Simulation summary

HISS predicts that an N vacancy with added 2 H near the interface of Si3N4 on the polar faces of Al0.25Ga0.75N (1.4 Å into the Al0.25Ga0.75N from interface 1, the metal face, (0001), of Al0.25Ga0.75N against Si3N4) (remark: one site in one model; shallow levels aren't counted; the passivant doesn't stay bonded at the defect; its depth differs with its charge) has a stable defect charge at E_F − E_V = 0, with E_V that of Al₀.₂₅Ga₀.₇₅N of 3 e and a stable charge q at the Al₀.₂₅Ga₀.₇₅N conduction-band edge Fermi level position of -1 e. r2SCAN predicts that Al at the Si site near the SiO₂-on-Al₀.₂₅Ga₀.₇₅N polar-face interfaces (amorphous SiO₂ on Al₀.₂₅Ga₀.₇₅N(0001) (metal polarity), interface 1, 1.7 Å into the SiO₂, O coordination 4) (remark: one site in one model; shallow levels aren't counted) has a stable defect charge at E_F − E_V = 0, with E_V that of Al₀.₂₅Ga₀.₇₅N of 0.00 e and a stable charge q at the Al₀.₂₅Ga₀.₇₅N conduction-band edge Fermi level position of -1 e.